Calculated properties

With r2SCAN+rVV10//rev-vdW-DF2, we obtain for the reaction CH3OH* → CH3* + OH* on Rh(111) precovered with 6.0 Cl per nm² (1.01 nm² cell) (remark: the same calculation in rev-vdW-DF2 missed its lab check on clean surfaces' barriers; the slab's lower magnetic state isn't used) an activation energy (E_a) relative to the adsorbed reactant state of 1.97 eV, a reverse barrier height, E_b,rev, from products at infinite separation on the surface of 1.68 eV, an apparent activation barrier, referenced to the gas-phase reactant of 1.01 eV and a transition-state energy relative to that on the clean surface, both referenced to the gas phase of -0.09 eV.

With optB88-vdW//rev-vdW-DF2, we obtain for the dissociation step *SiCl2(CH3)2 → *SiCl2CH3 + *CH3 on the (0001) facet of Ru (remark: the same calculation in rev-vdW-DF2 missed its lab check; the path may rise further; only an estimate, as no saddle converged; further bonds break past the saddle) an activation energy (E_a) relative to the adsorbed reactant state of 0.27 eV and an apparent activation barrier, referenced to the gas-phase reactant of -0.50 eV.

With RPBE//rev-vdW-DF2, we obtain for the dissociation step *CHC(C)CH → *CHCC + *CH on the (111) facet of Mo (remark: the barrier may be too low, as DFT didn't follow the whole path) an activation energy (E_a) relative to the adsorbed reactant state of 0.78 eV.